{"formula": "Ca3Mn2N4", "sg": "C2/m", "case": "no spin", "xc": "r2SCAN", "remark": "doubtful: it includes the strain energy of another functional's geometry", "ΔE vs. FM start [meV per Mn atom]": 79.99}
{"formula": "Mn2Sn", "sg": "P-62m", "case": "no spin", "xc": "vdW-DF-cx", "remark": "doubtful: it includes the strain energy of another functional's geometry", "ΔE vs. FM start [meV per Mn atom]": 341.9}
{"formula": "Mn₂Pd₃Ag₄Au₂", "sg": "C2/m", "case": "(001)-layered antiferromagnetic order", "xc": "r2SCAN+rVV10", "remark": "doubtful: it includes the strain energy of another functional's geometry", "ΔE vs. FM start [meV per Mn atom]": 16.90}
{"formula": "MnGaAl3", "sg": "Imma", "case": "spins alternating (110) planes", "xc": "LDA", "remark": "doubtful: it includes the strain energy of another functional's geometry", "ΔE vs. FM start [meV per Mn atom]": -1.43}
{"formula": "MnGe", "sg": "P6/mmm", "case": "spin-restricted", "xc": "RPA@PBEsol", "remark": "doubtful: it includes the strain energy of another functional's geometry", "ΔE vs. FM start [meV per Mn atom]": 236.9}
{"formula": "Cd4MnS4Se", "sg": "I-4", "case": "spins alternating (110) planes", "xc": "N12", "remark": "doubtful: it includes the strain energy of another functional's geometry", "ΔE vs. FM start [meV per Mn atom]": -7.97}
{"formula": "BiMnO₃", "sg": "C2/c", "case": "spin-restricted", "xc": "AM05", "remark": "doubtful: it includes the strain energy of another functional's geometry", "ΔE vs. FM start [meV per Mn atom]": 1011}
{"formula": "Mn₃Pd₇", "sg": "C2/m", "case": "spin-restricted", "xc": "vdW-DF-cx", "remark": "doubtful: it includes the strain energy of another functional's geometry", "ΔE vs. FM start [meV per Mn atom]": 1067}